compound & symmetry & case & method & remark & result & lab value \\
\hline
CaGaAl$_2$ (001) surface & Pnma, no. 62 & d$_{slab}$ = 16.9 Å & r²SCAN & - & ⟨d$_{NN}$⟩ 2.681 Å; slab thickness between the outermost nuclei 15.12 Å; minimum atomic pair distance r$_{min}$ 2.504 Å & - \\
Cu$_4$SnSiSe$_2$Te$_4$ & Cm, no. 8 & - & r²SCAN & - & mean bond length at the Si site for 4-fold coordination 2.455 Å; mean bond length at the Sn site for 4-fold coordination 2.724 Å & - \\
GeSi$_3$C$_3$Sn & Amm2, no. 38 & - & HSE & - & DOS within ~0.4 eV of E$_F$ 0.054 states/eV per atom & - \\
Zn4SeS3 & Cm & - & BEEF-vdW & - & V/N 21.4 Å³ per atom & - \\
SiGeS$_2$ & Cm, no. 8 & - & RPA@r²SCAN & - & mixing enthalpy with respect to Cmc21 SiS and Cmc21 GeS 10.42 meV atom⁻¹ & - \\
Ga$_4$N$_2$AsSb & P-4m2, no. 115 & neutral gallium-on-antimony antisite (Ga$_{Sb}$), 32-atom simulation cell & GGA-PBEsol & doubtful & DOS within ~0.4 eV of E$_F$ 0.213 states/eV per atom & - \\
pyrite-type ZnO$_2$ & - & zinc-site iron (Fe$_{Zn}$), 25% Fe substitution & PBEsol+DMFT & - & max. long-lived d moment (PM state) 0.945 Bohr magnetons; largest instantaneous d-electron local moment 1.936 Bohr magnetons & - \\
bridgmanite (MgSiO$_3$) & - & magnesium-site copper (Cu$_{Mg}$), 1/8 substitution & LDA & - & calculated largest energy gap near the Fermi level 4.665 eV; calculated energy gap between occupied and unoccupied states 0.029 eV & undoped MgSiO3 (enstatite, Pbca): band gap 8.8 eV (300 K, normal-incidence specular reflectance) \\
HfNbN$_2$ & Pbcm, no. 57 & neutral hafnium-on-niobium antisite (Hf$_{Nb}$), 32-atom host supercell, chemical potentials taken from the elemental phases & r²SCAN & - & energy of formation -1.06 eV & - \\
HgGeSb$_2$ (110) surface & I-42d, no. 122 & d$_{slab}$ = 6.7 Å & r²SCAN+SOC & doubtful: it includes the strain energy of another functional's geometry & surface formation energy 0.43 J m⁻² & - \\
Rb$_2$NaAs & P6$_3$/mmc, no. 194 & - & r²SCAN & - & electron effective mass 0.14 m0 & - \\
SrMg$_2$Pd & Cmcm, no. 63 & strontium-site lanthanum (La$_{Sr}$), 1/8 substitution & PET-OMat-S (machine-learned potential) & - & ΔE$_{sub}$ -0.15 eV & - \\
CuZnAs (110) surface & F-43m, no. 216 & d$_{slab}$ = 6.1 Å & r²SCAN+rVV10 & - & work function Φ 4.81 eV & - \\
Ca$_2$CuFeO$_3$Se (100) surface & P4/nmm, no. 129 & d$_{slab}$ = 9.5 Å & HSE & - & IP 3.41 eV & - \\
Y$_3$AlN & Pm-3m, no. 221 & aluminum-site zinc (Zn$_{Al}$), 1/7 substitution & MACE-MPA-0 (machine-learned potential) & - & ΔE$_{sub}$ 0.66 eV & - \\
La5Ga4Al & P4/mmm & (101) surface, 14.6 Å film & r²SCAN+SOC & doubtful: it includes the strain energy of another functional's geometry & surface formation energy 1.11 J m⁻² & - \\
Ag$_2$HgSnSe$_2$Te$_2$ & C2, no. 5 & silver-site manganese (Mn$_{Ag}$), 1/8 substitution & MACE-MPA-0+D3(BJ) (machine-learned potential) & - & ΔE$_{sub}$ -0.31 eV & - \\
ZnV2O4 & I41/amd & As substituting for Zn, 1 in 4 & r²SCAN & not the ground state & DOS within ~0.4 eV of E$_F$ 0.220 states/eV per atom; DOS spin polarization near E$_F$ 99.61 %; M$_{tot}$ per cell 17 Bohr magnetons; largest local magnetic moment (spin contribution) 1.805 Bohr magnetons & - \\
Sc$_2$O$_2$ClBr & - & bromine-site tellurium (Te$_{Br}$) in a sheet, 1/4 substitution & HSE & doubtful & electron affinity (EA) 5.70 eV & - \\
Fe$_3$Si$_4$ (010) surface & C2/m, no. 12 & d$_{slab}$ = 3.6 Å & HSE & - & work function Φ 4.37 eV & - \\
HfRuPdGa (100) surface & I-4m2, no. 119 & d$_{slab}$ = 10.5 Å & r²SCAN & - & surface formation energy 2.07 J m⁻² & - \\
ZrSnS$_3$Se & C2/m, no. 12 & neutral zirconium vacancy (V$_{Zr}$), 24-atom host supercell, chemical potentials taken from the elemental phases & HSE & doubtful: it includes the strain energy of another functional's geometry & energy of formation 7.73 eV & - \\
KLiZnO$_2$ (110) surface & C2/m, no. 12 & d$_{slab}$ = 9.4 Å & HSE & - & calculated min. direct gap 3.071 eV & - \\
HfAu$_6$In & C2/m, no. 12 & - & HSE12 & - & DOS within ~0.4 eV of E$_F$ 0.172 states/eV per atom & - \\